First-principles data

r2SCAN+SOC gives a neutral Zn antisite on the Au site in tetragonal Zn2AuRu in P4/mmm, #123 (32-atom simulation cell) a density of states within about 0.4 eV of the Fermi level of 0.369 states/eV per atom. optB86b-vdW gives a neutral vacant Ta site (site 3 of 3) in cubic Nb9Ta7 in Pm-3m, #221 (32-atom simulation cell) a density of states within about 0.4 eV of the Fermi level of 1.223 states/eV per atom. vdW-DF-cx predicts that a substitutional Pb impurity in α-tin in Fd-3m, #227 (1-in-32 replacement) has a density of states within about 0.4 eV of the Fermi level of 0.092 states/eV per atom. DFT-HSE06 gives LaPtSi2 in Cmcm a density of states within about 0.4 eV of the Fermi level of 0.299 states/eV per atom. DFT-r2SCAN gives tetragonal Ti3RhCu2 in P4/mmm, #123 a density of states within about 0.4 eV of the Fermi level of 0.946 states/eV per atom, a spin polarisation near the Fermi level of 1.02 % and a largest spin moment on one atom of 0.749 μB. DFT-r2SCAN gives tetragonal Bi4CaSr3Ba4 in I-42m, #121 a density of states within about 0.4 eV of the Fermi level of 1.039 states/eV per atom. MS-B86bl gives a neutral vacant Y site in trigonal Al3NiIr2Y3 in P31m, #157 (27-atom simulation cell) a density of states within about 0.4 eV of the Fermi level of 0.601 states/eV per atom. DFT-HSE06 predicts that tetragonal CuSr2Ba2 in P4/mmm, #123 has a density of states within about 0.4 eV of the Fermi level of 0.904 states/eV per atom.